Calculated properties

Na₂ThOs₄Si₂P₂ in Immm | r²SCAN (remark: with most of the surface rearranged) | contribution of {001} to the surface area of the equilibrium crystal shape (ECS): 0.0 %